Simulation summary

FeB-type TiSi in Pnma was studied in HSE (remark: not checked against measurements), where its areal ballistic conductance for transport normal to the (001) plane equals 0.205 ×10¹⁵ S/m², its areal ballistic conductance for transport normal to the (100) plane equals 0.209 ×10¹⁵ S/m², its areal ballistic conductance for transport normal to the (010) plane equals 0.224 ×10¹⁵ S/m², its areal ballistic conductance for transport normal to the (110) plane equals 0.219 ×10¹⁵ S/m², its areal ballistic conductance for transport normal to the (101) plane equals 0.213 ×10¹⁵ S/m² and its areal ballistic conductance for transport normal to the (011) plane equals 0.223 ×10¹⁵ S/m².
Ca2Au2Pb in P4/mbm (geometry optimized at the r²SCAN level) was studied in LAK, where its areal ballistic conductance for transport normal to the (001) plane equals 0.484 ×10¹⁵ S/m², its areal ballistic conductance for transport normal to the (100) plane equals 0.380 ×10¹⁵ S/m², its areal ballistic conductance for transport normal to the (110) plane equals 0.373 ×10¹⁵ S/m², its areal ballistic conductance for transport normal to the (101) plane equals 0.514 ×10¹⁵ S/m² and its areal ballistic conductance for transport normal to the (111) plane equals 0.517 ×10¹⁵ S/m².
Within LAK, BaIrIn4 in Pmma (r²SCAN geometry, b < c < a setting) is found to have an areal ballistic conductance for transport normal to the (111) plane of 0.296 ×10¹⁵ S/m².
Within r²SCAN, Y2Pt in Pnma (r2SCAN structure, axes b < a < c) is found to have an areal ballistic conductance for transport normal to the (001) plane of 0.338 ×10¹⁵ S/m², an areal ballistic conductance for transport normal to the (100) plane of 0.253 ×10¹⁵ S/m², an areal ballistic conductance for transport normal to the (010) plane of 0.446 ×10¹⁵ S/m², an areal ballistic conductance for transport normal to the (110) plane of 0.398 ×10¹⁵ S/m², an areal ballistic conductance for transport normal to the (101) plane of 0.288 ×10¹⁵ S/m² and an areal ballistic conductance for transport normal to the (011) plane of 0.424 ×10¹⁵ S/m².